Calculated properties

When an isolated sheet of Pt<sub>4</sub>S<sub>3</sub>Se<sub>4</sub>Te (space group Pm) (layer count 1) is calculated with LDA (remark: doubtful: it includes the strain energy of another functional's geometry), the enthalpy of formation is -0.3 eV per atom.
When a sheet of HfZrTaS6 (space group Cm) (1 layer) is calculated with optB88-vdW (remark: doubtful: it includes the strain energy of another functional's geometry), the enthalpy of formation is -1.5 eV per atom.
When an isolated sheet of AlNbN<sub>2</sub>Br<sub>2</sub> (space group Pm) (layer count 1) is calculated with PBE+D3(BJ), the enthalpy of formation is -0.9 eV per atom.
When an isolated sheet of Hf<sub>2</sub>VSe<sub>6</sub> (hafnium vanadium selenide) (space group C2/m) (layer count 1) is calculated with LDA (remark: doubtful: it includes the strain energy of another functional's geometry), the enthalpy of formation is -1.0 eV per atom.
We ran PBE on CoNiB (cobalt nickel boride) (space group Fmmm) and found that its enthalpy of formation is -0.3 eV per atom.
We ran LDA on CdI<sub>2</sub> (cadmium iodide) (space group R3m) (remark: doubtful: it includes the strain energy of another functional's geometry) and found that its enthalpy of formation is -0.9 eV per atom. Experiment gives CdI2 (phase not stated) a formation enthalpy of -48.8 kcal/mol (298 K).
When In<sub>3</sub>Ga<sub>3</sub>Sb<sub>5</sub>P (space group P31m) is calculated with PBEsol, the enthalpy of formation is -0.1 eV per atom.
We ran SevenNet-l3i5 (machine-learned potential) on Sn<sub>2</sub>Ge<sub>2</sub>HfSi<sub>3</sub>O<sub>16</sub> (space group Pmm2) and found that its enthalpy of formation is -2.1 eV per atom.
When Mo6C5 (space group C2/m) is calculated with PBE, the enthalpy of formation is 0.0 eV per atom.
When Al<sub>3</sub>GaP<sub>4</sub> (aluminum gallium phosphide) (space group P-43m) is calculated with PET-MAD-S 1.6 (machine-learned potential), the enthalpy of formation is -0.7 eV per atom.
When Cs4Sn3PbF12 (space group Im-3m) is calculated with SevenNet-0 (machine-learned potential), the enthalpy of formation is -2.5 eV per atom.
We ran PBE+D3(BJ) on Sn3SeS5 (space group R3) and found that its enthalpy of formation is -0.5 eV per atom.